DFT results

crystal	symmetry	case	functional	remark	result	expt.
Ga,V-codoped polar orthorhombic ZrO2 (Pca2₁) with 3.12% Ga and 3.12% V on the cation sites	-	stress-free, one quasi-random Zr30GaVO64 cell	r2SCAN	not checked against measurements	a 5.310 Å; b lattice parameter 5.059 Å; c-axis lattice constant 5.087 Å	-
rs-GaN with 4.17 cation% Sr and 4.17 cation% Hf	-	stress-free, one quasi-random Ga44Sr2Hf2N48 cell	r2SCAN	not checked against measurements	a 4.293 Å	-
rock salt ZnO with Na on 8.33% of the cation sites and Sc on 8.33% of the cation sites	-	stress-free, one quasi-random Zn40Na4Sc4O48 cell	r2SCAN	not checked against measurements	a 4.304 Å	-
vanadium aluminum carbide (V2AlC)	P63/mmc, hexagonal	MAX-phase structure	PBEsol	-	lattice constant a 2.879 Å; c lattice constant 13.030 Å	a = 2.91, c = 13.19 Å (MAX phase)
Sr,Mo-codoped polar orthorhombic HfO2 (Pca2₁) with 3.12% Sr and 3.12% Mo on the cation sites	-	stress-free, one quasi-random Hf30SrMoO64 cell	LDA	not checked against measurements	a 5.193 Å; b lattice parameter 4.991 Å; c-axis lattice constant 5.014 Å	-
polar Pca2₁ ZrO2 with cation-site Sc and anion-site H fractions of 6.25% and 3.12% respectively	-	stress-free, one quasi-random Zr30Sc2O62H2 cell	HSE06	not checked against measurements	a 5.257 Å; b lattice parameter 5.053 Å; c-axis lattice constant 5.085 Å	-
zinc blende ZnO co-doped with 8.33% Na and 8.33% Y on the cation sites	-	stress-free, one quasi-random Zn40Na4Y4O48 cell	LDA	not checked against measurements	a 4.569 Å	-